Computed values

r2SCAN+U run on MnNbI5 (Ama2) finished: density = 4.10 g/cm3, formation energy with respect to competing phases = 38 meV atom⁻¹
r2SCAN meta-GGA run on ScNbO3 (R32) finished: formation energy from the elements = -3.0 eV/atom
r2SCAN meta-GGA run on Ba2NiTaO6 (Fm-3m) finished: largest site-resolved magnetic moment = 1.12 Bohr magnetons, magnetisation μ0M = 0.09 T, magnitude of the spin polarization at the Fermi level = 100 %, energy of the lowest non-ferromagnetic order relative to the ferromagnetic state = 5 meV per magnetic atom
DFT (PBE) run on Rb3GdV2O8 (P-3m1) finished: theoretical bandgap = 3.4 eV
r2SCAN meta-GGA run on NaEuPO4 (P1) finished: theoretical Eg^dir = 0.95 eV
DFT (PBEsol) run on KAgO (Cmc21) finished: formation energy from the elements = -0.7 eV/atom
HSEsol run on RbCu2Br3 (Cmcm) finished: theoretical bandgap = 3.2 eV
r2SCAN meta-GGA run on Hf2Co11 (P-1) finished: average volume per atom = 13 Å³ per atom
DFT (PBE) run on Ta4W4Os (C2/m) finished: average volume per atom = 17 Å³ per atom
r2SCAN meta-GGA run on Ba3In2Pb2 (Immm) finished: density = 6.34 g/cm3, energy of cohesion = 3.07 eV/atom, DOS(EF) = 0.355 per eV per atom
DFT (PBE) run on Mn2Hf3Ta2O13 (Cm) finished: density = 7.25 g/cm3, formation energy with respect to competing phases = 66 meV atom⁻¹, energy of cohesion = 6.97 eV/atom
HSE06 hybrid DFT run on LiPbIrF6 (I-4) finished: theoretical Eg^dir = 3.96 eV